First-principles data

crystal; symmetry; method; result
RhCoKSe3; P2_1/m; r²SCAN; "selenium 4p occupation number per atom 4.6; DOS-weighted average of E − E_VBM over occupied Se 4p states -3.26 eV"
CaTiP2O8; P-3m1; r²SCAN; "titanium 3d occupation number per atom 1.9; DOS-weighted average of E − E_VBM over occupied Ti 3d states -4.45 eV; phosphorus 3p occupation number per atom 1.0; DOS-weighted average of E − E_VBM over occupied P 3p states -5.15 eV; oxygen 2p occupation number per atom 5.0; DOS-weighted average of E − E_VBM over occupied O 2p states -2.90 eV"
C6H9N5Pd; P-1; r2SCAN+rVV10; "palladium 4d occupation number per atom 8.7; DOS-weighted average of E − E_VBM over occupied Pd 4d states -2.31 eV; carbon 2p occupation number per atom 2.6; DOS-weighted average of E − E_VBM over occupied C 2p states -4.82 eV; nitrogen 2p occupation number per atom 3.8; DOS-weighted average of E − E_VBM over occupied N 2p states -4.25 eV"
SnCd2Br6; C2/m; r2SCAN+rVV10; "cadmium 4d occupation number per atom 10; DOS-weighted average of E − E_VBM over occupied Cd 4d states -8.19 eV; tin 5s occupation number per atom 2.0; DOS-weighted average of E − E_VBM over occupied Sn 5s states -5.04 eV; tin 5p occupation number per atom 1.5; bromine 4p occupation number per atom 5.5"
Ga2InTi6; P4_2/mnm; r²SCAN; "gallium 4s occupation number per atom 1.2; centroid of the occupied Ga 4s PDOS (EF = 0) -6.78 eV; gallium 4p occupation number per atom 2.6; centroid of the occupied Ga 4p PDOS (EF = 0) -2.69 eV"
MnCsPO4; Pna2_1; r2SCAN+U; "oxygen 2p occupation number per atom 5.2; DOS-weighted average of E − E_VBM over occupied O 2p states -3.32 eV"
CaWSbO6; C2/c; r2SCAN+U; "tungsten 5d occupation number per atom 3.2; DOS-weighted average of E − E_VBM over occupied W 5d states -5.04 eV; antimony 5s occupation number per atom 0.7; DOS-weighted average of E − E_VBM over occupied Sb 5s states -9.27 eV; antimony 5p occupation number per atom 1.0; DOS-weighted average of E − E_VBM over occupied Sb 5p states -6.39 eV"
V3CS3; P2_1/m; r²SCAN; "vanadium 3d occupation number per atom 3.8; centroid of the occupied V 3d PDOS (EF = 0) -2.92 eV; carbon 2p occupation number per atom 3.4; centroid of the occupied C 2p PDOS (EF = 0) -4.44 eV; sulfur 3p occupation number per atom 4.5; centroid of the occupied S 3p PDOS (EF = 0) -3.89 eV"